amorphous SiO2 film surface with an areal OH density of 4.1/nm², (tert-butylimido)tris(dimethylamido)tantalum adsorbed, 1.45 nm² supercell
functional: rev-vdW-DF2//r2SCAN+rVV10
remark: not checked against measurements; one patch of a glass that a learned potential made; the slab has a lower form
molecular adsorption energy (negative if bound): -1.31 eV

a-Si3N4 surface bearing 4.3 NH2 groups and 4.3 NH groups per nm², (cyclopentadienyl)trimethoxohafnium adsorbed on a full inhibitor layer of acetylacetone (enol) (bound by Hacac + NH2* → C5H7O2* + NH3; 3.4 per nm²), less one molecule per cell,, 1.16 nm² supercell
functional: HSE06-D3(BJ)//r2SCAN+rVV10
remark: not checked against measurements; one patch of a glass that a learned potential made; the slab has a lower form
molecular adsorption energy (negative if bound): -0.71 eV